First-principles data

When Ru-adsorbed fcc Ir(111), 1 Ru atom per simulation cell (surface area per cell: 102 Å²) is calculated with PBEsol+SOC + Boltzmann transport (remark: the same calculation in r2SCAN missed its lab check), the degree of diffuse electron scattering, 1 - p (0 when purely specular) is 0.747, the surface-scattering contribution to the resistivity–thickness product per surface, thick-film limit is 4.66 μΩ cm nm, the defect cross-section for diffuse scattering is 25.9 Å² and the Δ(ρt) relative to the clean surface, per defect per nm² is 1.61 μΩ cm nm.
We ran LAK + Boltzmann transport on hcp Ru(0001) with one adsorbed Ru atom per cell (surface area per cell: 101 Å²) (remark: the same calculation in r2SCAN missed its lab check) and found that its degree of diffuse electron scattering, 1 - p (0 when purely specular) is 0.516, its surface-scattering contribution to the resistivity–thickness product per surface, thick-film limit is 3.70 μΩ cm nm, its defect cross-section for diffuse scattering is 48.7 Å² and its Δ(ρt) relative to the clean surface, per defect per nm² is 3.49 μΩ cm nm.
We ran LAK + Boltzmann transport on uncoated, contaminant-free fcc Rh(210) with an atomically flat surface (primitive surface mesh) (remark: the same calculation in r2SCAN missed its lab check) and found that its degree of diffuse electron scattering, 1 - p (0 when purely specular) is 0.902, its one surface's contribution to (ρ − ρ0)d in a thick film, averaged over all current directions is 5.64 μΩ cm nm, its resistivity increase due to surface scattering times film thickness, per surface, for thick films carrying current along [001] is 6.08 μΩ cm nm, its resistivity increase due to surface scattering times film thickness, per surface, for thick films carrying current along [1-20] is 5.19 μΩ cm nm, its fraction of drift momentum lost in electron scattering, 1 - p, before relaxation (0 if specular) is 0.897 and its thickness-normalised excess resistivity Δρ·d for one surface of a thick film, 100% diffuse scattering is 6.25 μΩ cm nm.
We ran LAK + Boltzmann transport on N-adsorbed fcc Cu(100), 1 N atom per simulation cell (surface area per cell: 102 Å²) (remark: the same calculation in r2SCAN missed its lab check) and found that its degree of diffuse electron scattering, 1 - p (0 when purely specular) is 0.608, its surface-scattering contribution to the resistivity–thickness product per surface, thick-film limit is 6.94 μΩ cm nm, its defect cross-section for diffuse scattering is 61.5 Å² and its Δ(ρt) relative to the clean surface, per defect per nm² is 7.01 μΩ cm nm.
When the (110) face of bcc tungsten carrying 7.9 C atoms/nm² annealed from a random as-deposited configuration (average of 2 samples, 114 Å² surface supercell) is calculated with r²SCAN + Boltzmann transport (remark: this method missed its lab check), the degree of diffuse electron scattering, 1 - p (0 when purely specular) is 0.689, the one surface's contribution to (ρ − ρ0)d in a thick film, averaged over all current directions is 10.02 μΩ cm nm, the resistivity increase due to surface scattering times film thickness, per surface, for thick films carrying current along [001] is 12.73 μΩ cm nm and the resistivity increase due to surface scattering times film thickness, per surface, for thick films carrying current along [1-10] is 7.32 μΩ cm nm.
When CsCl-type RuAl(110) roughened by a compact island of about half a monolayer of its own atoms (surface area per cell: 101 Å²) is calculated with LAK + Boltzmann transport (remark: the same calculation in r2SCAN missed its lab check on pure metals), the degree of diffuse electron scattering, 1 - p (0 when purely specular) is 0.755, the one surface's contribution to (ρ − ρ0)d in a thick film, averaged over all current directions is 8.27 μΩ cm nm, the resistivity increase due to surface scattering times film thickness, per surface, for thick films carrying current along [001] is 4.16 μΩ cm nm and the resistivity increase due to surface scattering times film thickness, per surface, for thick films carrying current along [1-10] is 12.39 μΩ cm nm.
We ran r²SCAN + Boltzmann transport on bcc Mo(100) with an ordered adlayer of one H atom per primitive surface cell (primitive surface mesh) (remark: this method missed its lab check; the bare face reconstructs in a wider cell; the layer's order was imposed; the layer has no moiré or disorder to scatter from) and found that its degree of diffuse electron scattering, 1 - p (0 when purely specular) is 0.813 and its surface-scattering contribution to the resistivity–thickness product per surface, thick-film limit is 10.40 μΩ cm nm.